1. interstitial H in amorphous In-Ga-Zn oxide (In:Ga:Zn = 3:1:2), charge 0, with H bonded to Zn at 1.73 Å, and 2.24 Å from the nearest O: r²SCAN (remark: a learned potential made the glass) net Bader charge of H -0.10 e